Calculated properties

With PET-OMAD-S (machine-learned potential), we obtain for Cu2CdSiSe2Te2 (space group #42) a lowest optical phonon at the zone centre (negative if imaginary) of 39.47 cm⁻¹, a mean lattice thermal conductivity at 300 K of 3.087 W/(m K) and a mean lattice thermal conductivity at 300 K with a single isotope of each element of 3.129 W/(m K).
With PBEsol, we obtain for Al3PAs2 (space group I-4m2) (-0.8% biaxial strain in the (110) plane) a lowest optical phonon at the zone centre (negative if imaginary) of 86.99 cm⁻¹, a mean lattice thermal conductivity at 300 K of 42.73 W/(m K), a lattice thermal conductivity across the c axis at 300 K of 47.16 W/(m K) and a mean lattice thermal conductivity at 300 K with a single isotope of each element of 42.73 W/(m K).
With EAM (force field), we obtain for L21 ZrPd2Al (biaxial ε_∥ = +3%, (001) plane) a lowest optical phonon at the zone centre (negative if imaginary) of 120.6 cm⁻¹.
Calculations on AgSeO3 (space group #11) with r2SCAN yield a lowest optical phonon at the zone centre (negative if imaginary) of -71.91 cm⁻¹.
Calculations on Al3As2Bi (space group #44) (lattice fixed to that of Al3As2Sb) with MACE-MPA-0+D3(BJ) (machine-learned potential) yield a lowest optical phonon at the zone centre (negative if imaginary) of 67.41 cm⁻¹.
With PBEsol, we obtain for Ta4NiAl (space group I422) a lowest optical phonon at the zone centre (negative if imaginary) of 64.87 cm⁻¹.
With r2SCAN, we obtain for α-tin monosulfide (uniaxially strained by -0.75% along [010]) a lowest optical phonon at the zone centre (negative if imaginary) of 38.02 cm⁻¹.
With HSE06+D3, we obtain for YPSe4 (space group #2) (under 1 GPa pressure) a lowest optical phonon at the zone centre (negative if imaginary) of 56.33 cm⁻¹.